r2SCAN run on amorphous InGaZnO₄ generated with a cooling rate of 3 K/ps, O atom (bonded to 2 In and 1 Ga; 3.67 Å from the defect) at interstitial H (charge +1; as a hydroxyl; nearest metals Zn at 2.6 Å, Ga at 2.6 Å, Zn at 2.7 Å, In at 2.8 Å and In at 3.2 Å) (remark: not checked against measurements; a learned potential made the glass; includes a lasting rearrangement of the glass; without the cell's charged background, about 0.2 eV higher per unit of positive charge; with the core hole its sign may differ) finished: O 1s binding energy shift in the initial-state approximation, relative to the O mean in the pristine film = -0.42 eV, initial-state O 1s core-level binding energy shift relative to the same atom in the defect-free structure = 0.04 eV